First-principles data

nickel germanide, (100)-oriented slab, t ≈ 8 Å, outermost Ge atoms replaced with Al
functional: GGA-PBE
density of states within about 0.2 eV of the Fermi energy: 0.563 states/eV per atom